DFT results

r2SCAN+rVV10 run on porous OSG low-k dielectric (SiCOH) with Si:CH3 = 3:2 (represented by Si₂₇C₁₈O₄₅H₅₄), one Cl2 molecule, at one cell's bottleneck, centred 2.77 Å from the nearest atom of the undisturbed glass, closest contact Cl to H 2.62 Å (remark: not checked against measurements; the glass is a bond-switching model; for the intact gas, which may also react with the glass; a lower path may be missing; the top is approximate, as no saddle converged) finished: permeation barrier (highest point on the lowest-barrier path through the glass, relative to the free gas) = -0.24 eV, energy barrier for diffusion along the easiest path through the glass (highest point minus lowest-energy site) = 0.21 eV, ZPE correction to the permeation barrier = 0.01 eV
rev-vdW-DF2 on r2SCAN+rVV10 geometries run on a-SiO₂, one triplet O2 molecule (remark: not checked against measurements; a learned potential made the glass; the search can miss sites where the gas takes an electron or reacts) finished: overall permeation barrier along the optimal minimum-energy path (MEP) through the glass, referenced to the isolated gas species (5-cell median) = 0.60 eV, median diffusion activation energy ED (5 cells, maximum along the most favourable pathway through the glass, measured from the most stable site) = 0.85 eV